Simulation summary

[vdW-DF2] Sc2Ni2In, film, in (100) orientation,, about 7 Å thick (on the ordered crystal's own axes), with Fe for the outermost Ni: electronic density of states near the Fermi level (within about 0.2 eV) = 1.180 states/eV per atom, degree of spin polarisation around EF = -35.77 %, highest spin moment of any atom = 2.302 Bohr magnetons
[GGA-PBEsol] Mg3Ge2 [P43212], (100) facet, 8.0 Å film: electronic density of states near the Fermi level (within about 0.2 eV) = 0.233 states/eV per atom
[GGA-PBEsol] BaGaAl [P-6m2], (11-20) facet, 8.9 Å film (remark: doubtful): electronic density of states near the Fermi level (within about 0.2 eV) = 0.651 states/eV per atom
[HSE] Ti3Cu4Al2 [P-3m1]: electronic density of states near the Fermi level (within about 0.2 eV) = 0.292 states/eV per atom, degree of spin polarisation around EF = -13.72 %, highest spin moment of any atom = 0.976 Bohr magnetons